Calculated properties

Q: What does PBEsol+D3 give for InAlB2PAs3 (No. 8) (remark: doubtful: it includes the strain energy of another functional's geometry)?
A: The formation energy referenced to the Cm phases of In2B2PAs3 and Al2B2PAs3 is -5.536 meV per atom.